Relaxed structures from a DFT study of a Si dangling bond (backed by three O) near the interface of SiO2 on Si(001) (model 2)

They can include metastable forms and reference structures, such as a clean host or a free molecule. Learned potentials proposed many of the starting structures, and made any amorphous part.

A reaction's end (H6O84Si167, charge +1, net moment 1 μB), relaxed in r2SCAN:
257
Lattice="12.1738 0 0 0 12.1738 0 0.0833 -0.0539 29.9199" pbc="T T T"
H 12.132 8.177 0.061
Si 9.069 6.942 0.202
Si 7.021 10.744 0.53
Si 4.111 5.245 0.665
O 7.857 7.929 0.665
Si 0.933 0.402 0.814
O 8.605 5.571 0.929
H 3.525 1.228 1.123
Si 10.063 3.002 1.086
O 3.872 6.796 1.065
Si 11.164 7.748 1.086
Si 4.912 1.755 1.214
Si 0.027 4.089 1.21
O 2.039 11.414 1.15
Si 10.906 11.637 1.256
Si 7.314 8.841 1.931
O 2.98 9.091 1.9
Si 6.145 0.046 2.207
Si 8.735 4.583 2.228
Si 1.133 2.328 2.295
Si 4.738 3.752 2.367
Si 3.542 7.643 2.418
Si 9.917 1.142 2.481
Si 12.055 6.058 2.457
Si 10.988 9.646 2.461
Si 2.509 10.558 2.459
Si 6.738 4.264 3.532
Si 5.592 7.993 3.514
Si 7.926 0.654 3.635
Si 9.026 9.181 3.624
Si 4.355 11.492 3.617
Si 2.958 2.997 3.675
Si 1.79 6.662 3.707
Si 10.274 5.449 3.82
Si 0.625 10.215 3.833
Si 11.645 1.807 3.872
Si 6.131 6.117 4.896
Si 3.677 1.156 4.977
Si 7.307 2.47 4.99
Si 9.638 7.34 5.04
Si 4.936 9.706 5.016
Si 8.486 10.986 5.019
Si 2.396 4.826 5.051
Si 0.042 12.098 5.131
Si 10.974 3.648 5.159
Si 1.222 8.419 5.166
Si 4.29 5.473 6.31
Si 1.893 0.56 6.417
Si 5.487 1.824 6.351
Si 9.109 3.029 6.425
Si 7.853 6.697 6.409
Si 11.493 7.881 6.435
Si 3.098 9.088 6.408
Si 6.701 10.356 6.412
Si 10.331 11.535 6.409
Si 0.617 4.265 6.487
Si 6.091 0.006 7.745
Si 4.884 3.653 7.717
Si 3.679 7.261 7.747
Si 9.736 1.189 7.765
Si 1.252 2.392 7.773
Si 8.503 4.867 7.765
Si 12.147 6.083 7.817
Si 7.276 8.523 7.771
Si 10.935 9.719 7.784
Si 2.478 10.911 7.777
Si 7.919 0.582 9.115
Si 11.584 1.776 9.117
Si 3.069 3.036 9.116
Si 6.685 4.247 9.126
Si 1.829 6.713 9.125
Si 5.457 7.914 9.137
Si 9.102 9.117 9.132
Si 0.619 10.329 9.119
Si 4.287 11.57 9.126
Si 10.315 5.46 9.155
Si 3.666 1.201 10.496
Si 7.288 2.389 10.466
Si 10.948 3.597 10.463
Si 2.444 4.87 10.456
Si 6.101 6.096 10.477
Si 9.728 7.311 10.494
Si 1.224 8.529 10.512
Si 4.865 9.75 10.499
Si 8.524 10.942 10.496
Si 12.192 12.13 10.511
Si 9.116 2.962 11.814
Si 0.599 4.251 11.789
Si 4.267 5.484 11.818
Si 6.692 10.368 11.847
Si 1.857 0.567 11.875
Si 5.484 1.792 11.87
Si 7.903 6.731 11.856
Si 11.54 7.942 11.858
Si 3.035 9.188 11.876
Si 10.364 11.503 11.872
Si 1.249 2.441 13.139
Si 8.502 4.825 13.092
Si 12.123 6.069 13.13
Si 3.689 7.332 13.149
Si 9.712 1.135 13.209
Si 4.905 3.661 13.173
Si 7.353 8.599 13.226
Si 10.978 9.722 13.328
Si 6.034 12.127 13.266
Si 2.426 10.947 13.355
Si 1.791 6.745 14.384
Si 11.597 1.797 14.452
Si 3.079 3.04 14.501
Si 6.735 4.27 14.531
Si 10.268 5.432 14.465
Si 5.513 7.966 14.516
Si 7.873 0.519 14.6
Si 9.135 9.17 14.711
Si 0.595 10.353 14.771
Si 4.268 11.505 14.752
Si 2.552 4.987 15.689
Si 7.404 2.446 15.848
Si 10.971 3.604 15.773
Si 6.355 6.206 15.819
Si 9.404 7.116 15.876
Si 12.145 0.148 16.022
Si 3.667 1.284 15.961
Si 1.156 8.355 15.978
Si 4.86 9.576 16.122
Si 8.486 10.987 16.166
O 7.869 6.654 16.434
Si 0.61 4.484 16.947
Si 4.22 6.038 17.033
Si 11.486 7.291 17.137
Si 5.569 1.989 17.199
Si 9.351 2.609 17.191
Si 10.1 0.278 17.261
Si 1.795 0.909 17.344
Si 3.21 8.23 17.295
O 12.129 5.855 17.594
Si 6.748 9.957 17.551
O 5.319 3.337 18.072
O 6.029 0.847 18.247
H 2.167 11.953 18.232
Si 1.459 2.995 18.511
O 11.334 8.085 18.535
O 9.13 3.386 18.64
Si 4.269 4.399 18.7
O 3 8.533 18.897
O 2.892 3.598 19.026
Si 6.019 11.609 19.024
O 9.893 10.163 19.177
O 8.833 7.84 19.423
Si 7.28 8.385 19.359
Si 10.482 11.652 19.421
O 6.25 7.118 19.494
Si 10.238 8.644 19.561
O 4.524 11.379 19.615
O 0.466 2.92 19.787
O 12.054 11.67 19.864
O 4.872 4.934 20.098
Si 8.897 3.216 20.243
O 7.06 11.698 20.266
O 7.887 1.983 20.487
Si 2.938 8.334 20.509
H 7.06 9.203 20.573
O 9.64 0.069 20.674
Si 5.376 6.364 20.658
O 2.323 0.031 20.794
O 1.438 7.919 20.941
Si 8.109 0.478 21.034
O 10.307 2.885 20.953
O 8.238 4.506 20.972
O 4.067 7.266 20.994
O 10.968 8.664 20.991
Si 3.653 11.28 20.971
Si 11.89 2.745 21.202
O 3.248 9.743 21.217
Si 0.75 12.095 21.18
Si 12.195 7.904 21.73
O 0.158 1.3 21.772
O 11.719 6.365 21.797
O 6.309 6.001 21.938
O 4.554 11.74 22.221
O 0.13 3.844 22.29
Si 7.34 4.792 22.308
O 0.663 10.963 22.302
H 7.916 0.372 22.482
O 6.588 3.417 22.75
Si 12.016 5.281 22.945
O 0.118 8.617 23.191
O 8.253 5.227 23.579
Si 12.225 10.195 23.569
O 1.161 5.782 23.711
Si 4.595 0.017 23.767
O 4.961 1.583 23.76
O 10.714 10.741 23.788
O 10.822 5.296 24.015
Si 6.117 2.643 24.096
O 3.139 11.913 24.418
Si 9.43 4.787 24.609
O 5.708 11.399 24.616
O 9.551 3.172 24.721
O 7.335 1.844 24.825
O 8.206 10.644 24.763
O 6.323 8.88 24.948
O 0.963 10.484 24.882
O 3.244 5.208 25.011
O 5.614 6.353 24.958
Si 9.727 11.093 25.021
O 5.506 3.745 25.097
O 9.673 0.535 25.23
Si 1.66 5.396 25.183
Si 6.726 10.394 25.338
Si 8.838 1.911 25.435
Si 4.75 5.097 25.501
Si 2.389 10.973 25.49
O 0.98 3.971 25.603
Si 6.053 7.603 25.881
O 3.319 9.704 25.876
O 9.207 5.454 26.071
O 1.287 6.612 26.193
O 10.303 10.176 26.222
O 2.92 2.441 26.546
O 7.386 7.25 26.724
O 0.456 1.55 26.817
Si 1.387 2.902 26.758
O 4.863 7.908 26.934
O 2.154 11.745 26.889
O 8.771 2.228 27.018
O 6.67 10.542 26.972
O 4.73 5.163 27.12
H 3.634 2.645 27.16
Si 8.282 6.024 27.268
Si 3.732 8.994 27.28
O 12.019 8.496 27.493
Si 1.095 7.427 27.58
Si 11.129 9.868 27.564
Si 0.903 0.224 27.668
O 7.31 4.814 27.762
O 2.427 8.293 27.927
O 12.003 11.205 27.854
O 5.436 2.918 28.08
O 1.159 3.685 28.14
Si 5.775 4.511 28.15
O 5.501 0.294 28.264
O 4.414 10.055 28.316
Si 5.827 10.867 28.343
O 9.283 0.145 28.493
Si 8.876 1.714 28.528
O 9.159 6.586 28.518
O 0.921 6.276 28.73
O 10.006 9.776 28.76
Si 5.866 1.674 29.036
O 1.272 0.735 29.168
O 7.46 1.813 29.298
Si 1.315 4.785 29.288
O 9.881 2.636 29.399
O 5.497 5.123 29.614
Si 9.392 11.084 29.574
O 2.881 4.721 29.761

A reaction's end (H6O84Si167, charge +1, net moment 1 μB), relaxed in r2SCAN:
257
Lattice="12.1738 0 0 0 12.1738 0 0.0833 -0.0539 29.9199" pbc="T T T"
H 12.119 8.185 0.054
Si 9.071 6.952 0.209
Si 7.034 10.747 0.544
Si 4.113 5.245 0.659
O 7.85 7.932 0.661
Si 0.937 0.405 0.813
O 8.606 5.57 0.913
O 3.86 6.794 1.048
H 3.524 1.232 1.105
Si 10.064 3.007 1.079
Si 11.166 7.755 1.092
O 2.046 11.418 1.135
Si 4.909 1.759 1.216
Si 0.026 4.093 1.22
Si 10.912 11.64 1.254
Si 7.315 8.838 1.941
O 2.984 9.096 1.877
Si 6.145 0.053 2.211
Si 8.735 4.588 2.221
Si 1.135 2.33 2.295
Si 4.739 3.759 2.365
Si 3.539 7.646 2.406
Si 2.512 10.56 2.448
Si 9.919 1.149 2.472
Si 12.056 6.066 2.461
Si 10.992 9.654 2.465
Si 6.741 4.271 3.528
Si 5.584 7.997 3.502
Si 7.93 0.66 3.631
Si 9.03 9.187 3.62
Si 4.35 11.492 3.611
Si 2.958 3.003 3.675
Si 1.796 6.674 3.7
Si 10.271 5.456 3.814
Si 0.636 10.221 3.825
Si 11.645 1.808 3.869
Si 6.129 6.123 4.892
Si 3.675 1.16 4.972
Si 7.307 2.476 4.986
Si 2.39 4.835 5.046
Si 9.637 7.346 5.041
Si 4.936 9.71 5.013
Si 8.489 10.992 5.016
Si 0.045 12.104 5.126
Si 10.969 3.652 5.152
Si 1.22 8.427 5.165
Si 5.484 1.826 6.346
Si 4.29 5.475 6.303
Si 1.891 0.56 6.415
Si 9.11 3.03 6.421
Si 7.855 6.7 6.401
Si 11.499 7.884 6.43
Si 3.101 9.091 6.401
Si 6.701 10.356 6.403
Si 10.332 11.536 6.402
Si 0.615 4.266 6.48
Si 6.09 0.009 7.737
Si 4.878 3.655 7.712
Si 3.678 7.267 7.741
Si 9.733 1.19 7.761
Si 1.247 2.396 7.768
Si 8.498 4.868 7.761
Si 12.141 6.084 7.814
Si 7.279 8.527 7.766
Si 10.934 9.724 7.78
Si 2.478 10.916 7.773
Si 7.915 0.581 9.111
Si 11.58 1.775 9.115
Si 3.063 3.036 9.113
Si 6.684 4.242 9.12
Si 1.832 6.709 9.117
Si 5.464 7.909 9.127
Si 9.106 9.116 9.126
Si 0.617 10.327 9.116
Si 4.286 11.57 9.12
Si 10.317 5.455 9.151
Si 3.661 1.204 10.493
Si 7.281 2.386 10.467
Si 10.941 3.594 10.464
Si 2.439 4.871 10.458
Si 6.095 6.089 10.472
Si 9.723 7.309 10.488
Si 1.221 8.525 10.505
Si 4.867 9.75 10.482
Si 8.523 10.944 10.491
Si 12.191 12.132 10.509
Si 9.112 2.955 11.813
Si 0.597 4.249 11.789
Si 4.273 5.476 11.818
Si 7.907 6.715 11.847
Si 6.689 10.361 11.836
Si 1.851 0.57 11.876
Si 5.475 1.793 11.871
Si 11.54 7.925 11.855
Si 3.045 9.177 11.858
Si 10.361 11.505 11.872
Si 1.244 2.448 13.148
Si 8.496 4.814 13.097
Si 12.111 6.058 13.143
Si 3.683 7.328 13.14
Si 9.713 1.138 13.217
Si 4.895 3.655 13.19
Si 7.339 8.586 13.203
Si 10.978 9.716 13.312
Si 2.434 10.94 13.331
Si 6.026 12.12 13.257
Si 1.796 6.73 14.379
Si 11.592 1.818 14.466
Si 3.071 3.043 14.521
Si 6.741 4.26 14.538
Si 10.257 5.407 14.486
Si 5.514 7.948 14.51
Si 7.863 0.505 14.589
Si 9.127 9.137 14.676
Si 0.61 10.336 14.74
Si 4.26 11.499 14.745
Si 2.514 4.984 15.718
Si 10.953 3.601 15.844
Si 6.347 6.196 15.824
Si 7.388 2.422 15.857
Si 9.39 7.105 15.867
Si 12.182 0.135 15.977
Si 3.661 1.275 15.971
Si 1.16 8.35 15.96
Si 4.846 9.566 16.106
Si 8.477 10.944 16.121
O 7.857 6.657 16.455
Si 0.577 4.54 17.008
Si 4.21 6.033 17.039
Si 11.468 7.343 17.116
Si 10.132 0.188 17.17
Si 5.555 1.983 17.207
Si 9.336 2.497 17.202
Si 1.781 0.931 17.346
Si 3.204 8.226 17.287
Si 6.738 9.952 17.533
O 12.091 5.919 17.664
O 5.292 3.324 18.095
O 6.052 0.881 18.304
H 2.132 11.994 18.268
O 11.281 8.271 18.441
Si 1.435 3.02 18.528
Si 4.246 4.4 18.708
O 9.039 3.098 18.76
O 3.011 8.552 18.895
Si 6.014 11.608 19.005
O 2.869 3.609 19.071
Si 7.268 8.386 19.337
Si 10.506 11.667 19.339
O 8.824 7.841 19.394
O 9.791 10.218 19.407
O 6.262 7.102 19.512
Si 10.21 8.671 19.562
O 4.534 11.377 19.627
O 0.45 2.889 19.822
O 12.047 11.668 19.866
O 4.883 4.911 20.114
Si 8.957 3.214 20.345
O 7.06 11.724 20.279
O 9.639 0.362 20.44
Si 2.94 8.334 20.496
H 7.056 9.196 20.562
Si 5.363 6.355 20.651
O 2.324 0.019 20.815
O 7.843 2.02 20.939
O 1.443 7.913 20.928
O 8.22 4.504 20.983
O 4.061 7.257 20.989
O 10.962 8.569 20.972
Si 3.657 11.269 20.978
Si 8.176 0.324 21.103
O 10.337 2.959 21.091
O 3.259 9.733 21.229
Si 0.749 12.067 21.185
Si 11.94 2.73 21.263
H 7.197 2.459 21.626
Si 12.205 7.855 21.715
O 0.143 1.259 21.805
O 11.771 6.301 21.772
O 6.283 5.993 21.96
O 4.571 11.738 22.22
Si 7.333 4.827 22.327
O 0.652 10.911 22.278
O 0.224 3.805 22.355
O 6.623 3.344 22.668
Si 12.048 5.256 22.96
O 0.102 8.575 23.177
O 8.215 5.184 23.621
Si 12.224 10.153 23.558
O 4.967 1.576 23.744
O 1.15 5.813 23.749
Si 4.595 0 23.772
O 10.716 10.718 23.773
O 10.796 5.278 23.963
Si 6.124 2.618 24.096
O 3.139 11.898 24.41
Si 9.44 4.77 24.63
O 5.723 11.413 24.62
O 9.566 3.157 24.727
O 7.365 1.831 24.771
O 8.211 10.649 24.752
O 5.598 6.385 24.935
O 6.324 8.893 24.949
O 0.974 10.452 24.859
O 5.558 3.799 25
O 3.252 5.186 24.988
Si 9.739 11.073 25.019
O 9.692 0.521 25.213
Si 1.674 5.402 25.207
Si 8.859 1.891 25.44
Si 6.737 10.4 25.351
Si 4.759 5.115 25.478
Si 2.387 10.956 25.489
O 0.978 3.979 25.604
Si 6.054 7.614 25.882
O 3.325 9.699 25.882
O 9.23 5.452 26.077
O 1.333 6.617 26.22
O 10.313 10.152 26.211
O 2.928 2.486 26.542
O 7.398 7.239 26.695
O 0.46 1.555 26.808
Si 1.383 2.912 26.767
O 4.873 7.91 26.943
O 2.146 11.75 26.87
O 8.749 2.207 27.011
O 6.689 10.547 26.977
O 4.758 5.147 27.088
H 3.611 2.613 27.21
Si 8.292 6.027 27.275
Si 3.744 9.001 27.296
O 12.034 8.497 27.49
Si 1.113 7.432 27.608
Si 11.133 9.862 27.568
Si 0.901 0.227 27.665
O 7.321 4.811 27.749
O 12 11.208 27.83
O 2.44 8.307 27.948
O 5.452 2.913 28.066
O 1.14 3.694 28.141
Si 5.787 4.505 28.146
O 5.521 0.3 28.253
O 4.431 10.067 28.313
Si 5.85 10.874 28.362
O 9.283 0.142 28.486
Si 8.879 1.71 28.536
O 9.16 6.602 28.516
O 0.932 6.279 28.745
O 10.006 9.779 28.751
Si 5.872 1.675 29.044
O 1.275 0.736 29.157
O 7.465 1.822 29.304
Si 1.318 4.782 29.304
O 9.888 2.644 29.382
O 5.496 5.13 29.595
Si 9.397 11.086 29.581
O 2.894 4.707 29.737

A reaction's end (H6O84Si167, charge +1, net moment 1 μB), relaxed in HSE06:
257
Lattice="12.1738 0 0 0 12.1738 0 0.0833 -0.0539 29.9199" pbc="T T T"
H 12.105 8.156 0.078
Si 9.046 6.931 0.228
Si 7.025 10.737 0.546
Si 4.111 5.248 0.685
O 7.839 7.914 0.7
Si 0.931 0.396 0.837
O 8.598 5.559 0.957
Si 10.053 2.997 1.111
O 3.905 6.796 1.1
Si 11.144 7.737 1.109
H 3.526 1.218 1.178
Si 4.914 1.745 1.241
Si 0.013 4.087 1.232
O 2.04 11.418 1.181
Si 10.909 11.629 1.285
O 2.983 9.089 1.923
Si 7.309 8.84 1.955
Si 6.153 0.039 2.225
Si 1.129 2.328 2.307
Si 8.735 4.578 2.256
Si 4.744 3.749 2.38
Si 3.548 7.645 2.44
Si 9.921 1.136 2.503
Si 12.046 6.055 2.479
Si 10.987 9.636 2.484
Si 2.512 10.554 2.479
Si 5.593 7.999 3.538
Si 6.738 4.26 3.551
Si 9.024 9.181 3.641
Si 4.361 11.489 3.631
Si 7.929 0.65 3.652
Si 2.959 2.994 3.682
Si 1.789 6.661 3.716
Si 10.272 5.447 3.841
Si 0.626 10.209 3.848
Si 11.648 1.807 3.886
Si 6.134 6.116 4.907
Si 3.681 1.155 4.982
Si 7.308 2.467 5.003
Si 4.939 9.709 5.034
Si 8.489 10.985 5.034
Si 2.396 4.823 5.056
Si 9.637 7.341 5.054
Si 0.044 12.095 5.139
Si 10.976 3.645 5.172
Si 1.224 8.413 5.178
Si 4.29 5.471 6.312
Si 1.896 0.558 6.419
Si 5.487 1.823 6.357
Si 9.111 3.026 6.433
Si 7.853 6.696 6.418
Si 11.494 7.879 6.442
Si 3.099 9.086 6.415
Si 6.704 10.357 6.423
Si 10.334 11.533 6.417
Si 0.62 4.264 6.492
Si 6.092 0.007 7.749
Si 4.885 3.652 7.718
Si 3.682 7.259 7.748
Si 9.739 1.187 7.767
Si 1.256 2.39 7.772
Si 8.506 4.866 7.768
Si 12.149 6.082 7.82
Si 7.278 8.522 7.775
Si 10.938 9.717 7.788
Si 2.48 10.91 7.778
Si 7.922 0.581 9.113
Si 11.588 1.775 9.114
Si 3.071 3.035 9.113
Si 6.686 4.247 9.124
Si 1.831 6.714 9.122
Si 5.457 7.914 9.135
Si 9.104 9.116 9.131
Si 0.622 10.33 9.117
Si 4.288 11.57 9.124
Si 10.317 5.459 9.154
Si 2.447 4.87 10.449
Si 3.668 1.201 10.489
Si 7.291 2.388 10.459
Si 10.951 3.596 10.454
Si 6.104 6.096 10.47
Si 9.731 7.311 10.489
Si 1.227 8.529 10.507
Si 4.867 9.75 10.492
Si 8.527 10.942 10.49
Si 12.196 12.13 10.505
Si 9.12 2.959 11.801
Si 0.602 4.252 11.776
Si 4.271 5.485 11.807
Si 7.906 6.733 11.847
Si 11.543 7.944 11.849
Si 6.692 10.371 11.835
Si 1.859 0.567 11.865
Si 5.488 1.791 11.859
Si 3.038 9.191 11.865
Si 10.368 11.503 11.861
Si 1.251 2.443 13.121
Si 8.506 4.822 13.073
Si 12.126 6.069 13.114
Si 3.694 7.334 13.133
Si 9.714 1.133 13.194
Si 4.911 3.661 13.155
Si 7.356 8.603 13.208
Si 10.983 9.725 13.316
Si 2.429 10.948 13.342
Si 6.035 12.127 13.254
Si 11.599 1.797 14.43
Si 10.272 5.426 14.443
Si 1.794 6.75 14.361
Si 3.083 3.042 14.475
Si 6.742 4.267 14.511
Si 5.516 7.972 14.497
Si 7.878 0.516 14.581
Si 9.136 9.176 14.689
Si 4.269 11.505 14.737
Si 0.601 10.356 14.756
Si 2.56 4.991 15.656
Si 7.408 2.44 15.827
Si 10.974 3.6 15.752
Si 6.366 6.21 15.785
Si 9.407 7.117 15.84
Si 3.667 1.29 15.936
Si 12.153 0.155 16
Si 1.16 8.355 15.957
Si 4.863 9.577 16.105
Si 8.489 10.989 16.146
O 7.876 6.657 16.398
Si 0.618 4.487 16.911
Si 4.231 6.045 16.989
Si 11.485 7.289 17.102
Si 10.107 0.279 17.229
Si 5.567 1.993 17.172
Si 9.352 2.604 17.167
Si 1.796 0.931 17.323
Si 3.213 8.225 17.269
O 12.126 5.853 17.544
Si 6.747 9.972 17.534
O 5.329 3.356 18.021
O 6.003 0.858 18.233
H 2.172 11.984 18.217
Si 1.473 3.022 18.487
O 11.328 8.06 18.508
O 9.121 3.37 18.619
Si 4.287 4.415 18.66
O 2.997 8.496 18.874
O 2.912 3.618 18.981
Si 6.016 11.623 19.01
O 9.945 10.165 19.133
Si 7.285 8.412 19.35
O 8.836 7.87 19.413
Si 10.504 11.659 19.388
O 6.259 7.147 19.492
Si 10.254 8.645 19.537
O 4.535 11.38 19.62
O 0.503 2.974 19.777
O 12.07 11.706 19.84
O 4.892 4.95 20.054
Si 8.912 3.212 20.225
O 7.069 11.71 20.238
O 7.91 1.98 20.492
Si 2.94 8.315 20.486
O 9.649 0.059 20.636
Si 5.39 6.368 20.639
H 7.067 9.237 20.557
O 2.333 0.022 20.791
O 10.334 2.889 20.905
O 1.446 7.899 20.932
Si 8.127 0.469 21.014
O 8.258 4.495 20.968
O 4.076 7.259 20.98
O 10.986 8.661 20.961
Si 3.656 11.266 20.967
Si 11.913 2.776 21.178
O 3.243 9.729 21.182
Si 0.758 12.118 21.164
O 0.191 1.336 21.742
Si 12.205 7.912 21.72
O 11.714 6.382 21.82
O 6.321 5.989 21.913
O 4.544 11.7 22.232
O 0.115 3.865 22.287
Si 7.35 4.784 22.295
O 0.632 11.001 22.293
H 7.943 0.34 22.46
O 6.591 3.416 22.739
Si 12.003 5.291 22.96
O 0.129 8.645 23.167
O 8.253 5.214 23.573
Si 12.225 10.217 23.56
O 4.985 1.562 23.731
O 1.143 5.779 23.736
Si 4.607 0.001 23.769
O 10.713 10.74 23.807
O 10.809 5.298 24.027
Si 6.114 2.643 24.081
O 3.161 11.92 24.443
Si 9.419 4.792 24.622
O 5.724 11.387 24.613
O 7.331 1.871 24.833
O 9.548 3.182 24.758
O 8.211 10.624 24.791
O 0.976 10.502 24.861
O 3.224 5.225 25.033
O 5.602 6.347 24.963
O 6.322 8.87 24.969
Si 9.726 11.094 25.037
O 5.466 3.739 25.062
O 9.652 0.536 25.229
Si 1.642 5.402 25.208
Si 6.727 10.383 25.354
Si 8.83 1.916 25.451
Si 4.734 5.092 25.498
Si 2.387 10.985 25.498
O 0.968 3.98 25.64
Si 6.034 7.593 25.893
O 3.3 9.714 25.902
O 9.181 5.47 26.076
O 1.263 6.619 26.211
O 10.31 10.193 26.243
O 2.902 2.436 26.557
Si 1.378 2.907 26.787
O 7.354 7.237 26.752
O 0.441 1.563 26.86
O 4.834 7.898 26.929
O 2.132 11.759 26.889
O 8.764 2.206 27.038
O 6.656 10.542 26.985
O 4.732 5.139 27.114
H 3.621 2.628 27.163
Si 8.26 6.017 27.287
Si 3.718 8.99 27.294
O 12.013 8.505 27.516
Si 1.081 7.43 27.598
Si 11.126 9.876 27.586
Si 0.895 0.228 27.691
O 7.298 4.799 27.773
O 2.416 8.29 27.941
O 12.002 11.208 27.88
O 5.419 2.903 28.1
O 1.179 3.689 28.172
Si 5.764 4.494 28.155
O 5.479 0.277 28.293
O 4.417 10.03 28.335
Si 5.82 10.855 28.361
O 9.287 0.149 28.535
O 9.127 6.576 28.544
Si 8.864 1.71 28.552
O 0.906 6.278 28.745
O 10.005 9.784 28.779
Si 5.849 1.658 29.053
O 1.271 0.723 29.192
O 7.44 1.793 29.306
Si 1.304 4.794 29.314
O 9.85 2.643 29.429
O 5.474 5.111 29.612
Si 9.394 11.083 29.603
O 2.857 4.747 29.816
